Calculated properties

According to DFT (r2SCAN), TcTl₃O₅ in R3̄ has a density ρ of 6.73 g cm⁻³, an energy above the convex hull of competing phases of 87 meV atom⁻¹ and a cohesive energy Ec of 4.08 eV atom⁻¹.
According to r2SCAN+U, Co₂AsO₅H in Pnnm has a density ρ of 4.20 g cm⁻³ and an energy above the convex hull of competing phases of -18 meV atom⁻¹.
At the DFT (PBE) level, Y6Cu3Si7Br2 in P3m1 shows a density ρ of 4.60 g cm⁻³, an energy above the convex hull of competing phases of 44 meV atom⁻¹, a cohesive energy Ec of 4.78 eV atom⁻¹ and an electronic density of states at the Fermi level N(EF) of 0.32 per eV per atom.
At the r2SCAN+U level, FeSrNaF₆ in P3̄1c shows a density ρ of 3.48 g cm⁻³ and an energy above the convex hull of competing phases of 9 meV atom⁻¹.
Experimentally, Sr3P2 (phase not stated) has a density of 2.68 g/cm³. At the DFT (r2SCAN) level, Sr3P2 in Pnma shows a density ρ of 3.55 g cm⁻³, an energy above the convex hull of competing phases of 24 meV atom⁻¹ and a cohesive energy Ec of 3.68 eV atom⁻¹.
According to r2SCAN+rVV10, Fe₅Pb₂Na₂O₁₁ in P1 has a density ρ of 5.67 g cm⁻³, an energy above the convex hull of competing phases of 163 meV atom⁻¹ and a cohesive energy Ec of 4.71 eV atom⁻¹.
At the DFT (r2SCAN) level, CuLiSi in P6₃/mmc shows a density ρ of 4.25 g cm⁻³, a cohesive energy Ec of 3.53 eV atom⁻¹ and an electronic density of states at the Fermi level N(EF) of 0.24 per eV per atom.
At the r2SCAN+U level, AuMnF₅ in Cm shows a density ρ of 4.65 g cm⁻³ and an energy above the convex hull of competing phases of 187 meV atom⁻¹.
At the DFT (r2SCAN) level, CsCuF6 in R-3m shows a density ρ of 3.76 g cm⁻³ and a cohesive energy Ec of 2.88 eV atom⁻¹.
Experiment gives Ti2S3 (cubic, Fd-3m) a density of 3.584 g/cm³. According to DFT (r2SCAN), Ti2S3 in R-3c has a density ρ of 3.57 g cm⁻³, an energy above the convex hull of competing phases of 64 meV atom⁻¹, a cohesive energy Ec of 5.22 eV atom⁻¹ and an electronic density of states at the Fermi level N(EF) of 0.61 per eV per atom.
According to DFT (PBE), LaNb6S8 in R-3 has a density ρ of 5.33 g cm⁻³, an energy above the convex hull of competing phases of 128 meV atom⁻¹, a cohesive energy Ec of 5.84 eV atom⁻¹ and an electronic density of states at the Fermi level N(EF) of 0.72 per eV per atom.
According to DFT (r2SCAN), Cs3LuBr6 in R-3c has a density ρ of 3.91 g cm⁻³, an energy above the convex hull of competing phases of 9 meV atom⁻¹ and a cohesive energy Ec of 3.55 eV atom⁻¹.
At the DFT (r2SCAN) level, Ti₂ZnMgO₆ in R3 shows a density ρ of 4.55 g cm⁻³, an energy above the convex hull of competing phases of 2 meV atom⁻¹ and a cohesive energy Ec of 5.91 eV atom⁻¹.
At the DFT (r2SCAN) level, Ir₂RuS₄ in C2/m shows a density ρ of 8.96 g cm⁻³, a cohesive energy Ec of 4.96 eV atom⁻¹ and an electronic density of states at the Fermi level N(EF) of 0.327 per eV per atom.
According to DFT (r2SCAN), ThFe4As12 in Im-3 has a density ρ of 7.93 g cm⁻³, an energy above the convex hull of competing phases of -30 meV atom⁻¹ and a cohesive energy Ec of 3.81 eV atom⁻¹.
According to DFT (r2SCAN), Ga₆Ni₂Fe₄Gd in Immm has a density ρ of 8.21 g cm⁻³, an energy above the convex hull of competing phases of 92 meV atom⁻¹, a cohesive energy Ec of 4.06 eV atom⁻¹ and an electronic density of states at the Fermi level N(EF) of 0.55 per eV per atom.
According to DFT (r2SCAN), NbZr₂NiTe₆ in P1̄ has a density ρ of 6.22 g cm⁻³, a cohesive energy Ec of 4.40 eV atom⁻¹ and an electronic density of states at the Fermi level N(EF) of 0.375 per eV per atom.
At the r2SCAN+D4 level, NbTi₂Br₆ in P1̄ (NM calculation) shows a density ρ of 4.77 g cm⁻³.
At the DFT (PBE) level, CdKAs in P4/nmm shows a density ρ of 4.41 g cm⁻³, an energy above the convex hull of competing phases of -84 meV atom⁻¹ and a cohesive energy Ec of 1.96 eV atom⁻¹.
According to DFT (PBE), MnTbSi₂ in Cmcm has a density ρ of 6.63 g cm⁻³, an energy above the convex hull of competing phases of 7 meV atom⁻¹ and an electronic density of states at the Fermi level N(EF) of 0.30 per eV per atom.
Measurements on CrCl3 (hexagonal) find a density of 2.87 g/cm³ (298 K). Measurements on CrCl3 (phase not stated) find a cohesive energy of 3.19 eV per atom (heats of formation). At the r2SCAN+rVV10 level, rhombohedral CrCl3 in R-3 shows a density ρ of 2.98 g cm⁻³, an energy above the convex hull of competing phases of -302 meV atom⁻¹ and a cohesive energy Ec of 3.51 eV atom⁻¹.
According to DFT (PBE), Al₃Ga₂CuCe₃ in P6̄2m has a density ρ of 6.12 g cm⁻³, an energy above the convex hull of competing phases of 19 meV atom⁻¹, a cohesive energy Ec of 4.03 eV atom⁻¹ and an electronic density of states at the Fermi level N(EF) of 2.08 per eV per atom.
At the DFT (r2SCAN) level, Nb₅Ti₄O₉ in Pmmm shows a density ρ of 6.20 g cm⁻³, an energy above the convex hull of competing phases of 47 meV atom⁻¹, a cohesive energy Ec of 6.70 eV atom⁻¹ and an electronic density of states at the Fermi level N(EF) of 0.27 per eV per atom.
According to DFT (r2SCAN), alpha-AlCaF₅ has a density ρ of 2.95 g cm⁻³, an energy above the convex hull of competing phases of 5 meV atom⁻¹ and a cohesive energy Ec of 5.46 eV atom⁻¹.
At the DFT (r2SCAN) level, PtSiS in Pca2₁ shows a density ρ of 8.65 g cm⁻³, an energy above the convex hull of competing phases of -66 meV atom⁻¹ and a cohesive energy Ec of 5.26 eV atom⁻¹.
According to DFT (r2SCAN), KAg₃CdC₆N₆ in P312 has a density ρ of 3.10 g cm⁻³, an energy above the convex hull of competing phases of 310 meV atom⁻¹ and a cohesive energy Ec of 4.79 eV atom⁻¹.
At the DFT (r2SCAN) level, KIF₇H in Amm2 shows a density ρ of 3.39 g cm⁻³, an energy above the convex hull of competing phases of 52 meV atom⁻¹ and a cohesive energy Ec of 3.01 eV atom⁻¹.
According to r2SCAN+rVV10, 1T-TiLiSe₂ has a density ρ of 4.77 g cm⁻³, an energy above the convex hull of competing phases of -18 meV atom⁻¹ and a cohesive energy Ec of 4.41 eV atom⁻¹.
According to r2SCAN+rVV10, Ba₃BO₃P in R3m has a density ρ of 4.69 g cm⁻³, an energy above the convex hull of competing phases of 59 meV atom⁻¹ and a cohesive energy Ec of 5.62 eV atom⁻¹.
According to DFT (r2SCAN), Li2V2O5 in C2/m has a density ρ of 3.82 g cm⁻³, an energy above the convex hull of competing phases of 77 meV atom⁻¹, a cohesive energy Ec of 5.49 eV atom⁻¹ and an electronic density of states at the Fermi level N(EF) of 0.22 per eV per atom.
At the r2SCAN+U level, Mn2SnO4 in Fd-3m shows a density ρ of 5.58 g cm⁻³.
According to DFT (r2SCAN), TlKTe₂ in I4/mcm has a density ρ of 5.79 g cm⁻³, an energy above the convex hull of competing phases of 6 meV atom⁻¹ and a cohesive energy Ec of 2.54 eV atom⁻¹.